Calculated properties

* β-Ga₂O₃, Ge_Ga–C_O complex, charge +1, on the O site with 3 Ga at 1.84 to 1.94 Å and the Ga site with 4 O at 1.84 to 1.87 Å, atom: Ga with 5 O at 1.95 to 2.20 Å and 1 C at 2.00 Å, 2.0 Å from the defect: r2SCAN ΔSCF (remark: such values missed their lab check, which had only other elements) core-level Ga 2p binding-energy shift (relative to the same site in the perfect crystal) -0.08 eV, core-level Ga 2p binding-energy shift (relative to the mean over Ga's sites in the perfect crystal) -0.12 eV, initial-state part of the Ga 2p shift (relative to the same site in the perfect crystal) 0.14 eV, final-state (screening) part of the Ga 2p shift (relative to the same site in the perfect crystal) -0.22 eV